Cu (Fm-3m), Cl_Cu–F_Cu defect pair, 108-site supercell, 2.67 Å apart, on lattice sites 2.53 Å apart, sharing no host neighbours
functional: r2SCAN meta-GGA
shortest F-Cu distance: 2.06 Å
displacement of F off the lattice site: 0.62 Å